Calculated properties

compound & functional & remark & log10 of the desorption rate constant in s⁻¹ (200 °C) & log10 of the desorption rate constant in s⁻¹ (300 °C) & log10 of the desorption rate constant in s⁻¹ (400 °C) \\
\hline
Al(N(CH3)2)Cl2 adsorbed on Al-terminated Ni2Al3(10-11) & detailed balance with unit sticking on optB88-vdW//rev-vdW-DF2 & the same calculation in rev-vdW-DF2 missed its lab check on binding energies & -12.8 & -7.4 & -3.6 \\